## SbB2O4F (space group P3_2, no. 145), T = 600 K
r2SCAN results
phonon frequency at which cumulative κ_lat reaches 50% of the total: 55 cm^-1
phonon frequency at which cumulative κ_lat reaches 90% of the total: 505 cm^-1

## Sr2NI (space group R-3m), at 300 K
r2SCAN+rVV10 results
phonon frequency at which cumulative κ_lat reaches 50% of the total: 61 cm^-1
phonon frequency at which cumulative κ_lat reaches 90% of the total: 123 cm^-1

## LiFePO4 (space group Cmcm), at 300 K
r2SCAN+U results
phonon frequency at which cumulative κ_lat reaches 50% of the total: 92 cm^-1
phonon frequency at which cumulative κ_lat reaches 90% of the total: 204 cm^-1

## MoSBr (space group F-43m), at 600 K
r2SCAN results
phonon frequency at which cumulative κ_lat reaches 50% of the total: 52 cm^-1
phonon frequency at which cumulative κ_lat reaches 90% of the total: 88 cm^-1

## MgNb2S4 (space group Pnnm), at 300 K
r2SCAN results
phonon frequency at which cumulative κ_lat reaches 50% of the total: 96 cm^-1
phonon frequency at which cumulative κ_lat reaches 90% of the total: 161 cm^-1

## BaMg2P2 (space group P-3m1, no. 164), T = 600 K
r2SCAN+rVV10 results
phonon frequency at which cumulative κ_lat reaches 50% of the total: 57 cm^-1
phonon frequency at which cumulative κ_lat reaches 90% of the total: 200 cm^-1

## niobium arsenide (NbAs) (space group I4_1md, no. 109), T = 300 K
r2SCAN results
phonon frequency at which cumulative κ_lat reaches 50% of the total: 133 cm^-1
phonon frequency at which cumulative κ_lat reaches 90% of the total: 208 cm^-1

## CsI2Br (space group Pnma), at 300 K
r2SCAN+rVV10 results
phonon frequency at which cumulative κ_lat reaches 50% of the total: 19 cm^-1
phonon frequency at which cumulative κ_lat reaches 90% of the total: 51 cm^-1

## Gd2GeO5 (space group C2/c, no. 15), T = 300 K
r2SCAN results
phonon frequency at which cumulative κ_lat reaches 50% of the total: 42 cm^-1
phonon frequency at which cumulative κ_lat reaches 90% of the total: 140 cm^-1

## AgMg2InTe4 (space group I-42m, no. 121), T = 300 K
r2SCAN+rVV10 results
phonon frequency at which cumulative κ_lat reaches 50% of the total: 23 cm^-1
phonon frequency at which cumulative κ_lat reaches 90% of the total: 63 cm^-1

## V2O3F (space group Amm2), at 600 K
r2SCAN+U results
phonon frequency at which cumulative κ_lat reaches 50% of the total: 127 cm^-1
phonon frequency at which cumulative κ_lat reaches 90% of the total: 326 cm^-1

## Na2Ge3P3 (space group C2/m, no. 12), T = 300 K
r2SCAN results
phonon frequency at which cumulative κ_lat reaches 50% of the total: 45 cm^-1
phonon frequency at which cumulative κ_lat reaches 90% of the total: 140 cm^-1

## InB5O8(OH)2 (space group C2, no. 5), T = 300 K
r2SCAN results
phonon frequency at which cumulative κ_lat reaches 50% of the total: 99 cm^-1
phonon frequency at which cumulative κ_lat reaches 90% of the total: 302 cm^-1

## Mg3SeS2 (space group Immm, no. 71), T = 300 K
r2SCAN results
phonon frequency at which cumulative κ_lat reaches 50% of the total: 66 cm^-1
phonon frequency at which cumulative κ_lat reaches 90% of the total: 194 cm^-1

## Mg2CdO3 (space group Cc, no. 9), T = 600 K
r2SCAN results
phonon frequency at which cumulative κ_lat reaches 50% of the total: 55 cm^-1
phonon frequency at which cumulative κ_lat reaches 90% of the total: 251 cm^-1

## BaMgO2 (space group Cmcm, no. 63), T = 600 K
r2SCAN results
phonon frequency at which cumulative κ_lat reaches 50% of the total: 77 cm^-1
phonon frequency at which cumulative κ_lat reaches 90% of the total: 396 cm^-1

## silicon carbide (SiC) (space group P6_3mc, no. 186), T = 300 K
r2SCAN results
phonon frequency at which cumulative κ_lat reaches 50% of the total: 185 cm^-1
phonon frequency at which cumulative κ_lat reaches 90% of the total: 350 cm^-1

## Ca5VO6 (space group C2/m), at 600 K
r2SCAN+U results
phonon frequency at which cumulative κ_lat reaches 50% of the total: 93 cm^-1
phonon frequency at which cumulative κ_lat reaches 90% of the total: 239 cm^-1

## SrMg5P4 (space group P-3m1, no. 164), T = 300 K
r2SCAN results
phonon frequency at which cumulative κ_lat reaches 50% of the total: 72 cm^-1
phonon frequency at which cumulative κ_lat reaches 90% of the total: 220 cm^-1

## Ag2ScInS4 (space group I-4, no. 82), T = 300 K
r2SCAN results
phonon frequency at which cumulative κ_lat reaches 50% of the total: 22 cm^-1
phonon frequency at which cumulative κ_lat reaches 90% of the total: 90 cm^-1

## NdAsO4 (space group I41/a), at 300 K
r2SCAN results
phonon frequency at which cumulative κ_lat reaches 50% of the total: 69 cm^-1
phonon frequency at which cumulative κ_lat reaches 90% of the total: 185 cm^-1

## MgZnPtO4 (space group Imma, no. 74), T = 300 K
r2SCAN results
phonon frequency at which cumulative κ_lat reaches 50% of the total: 67 cm^-1
phonon frequency at which cumulative κ_lat reaches 90% of the total: 163 cm^-1

## AgV2O6 (space group P-1), at 300 K
r2SCAN results
phonon frequency at which cumulative κ_lat reaches 50% of the total: 83 cm^-1
phonon frequency at which cumulative κ_lat reaches 90% of the total: 345 cm^-1

## Ca4P2Te (space group I-42d, no. 122), T = 600 K
r2SCAN+rVV10 results
phonon frequency at which cumulative κ_lat reaches 50% of the total: 51 cm^-1
phonon frequency at which cumulative κ_lat reaches 90% of the total: 188 cm^-1